* Ag₂MgSiTe₄ [I4̄2m]: r2SCAN+rVV10 and r2SCAN (remark: signs depend on the cell's orientation) piezo constant e14 -0.09 C/m2, piezo constant e36 -0.15 C/m2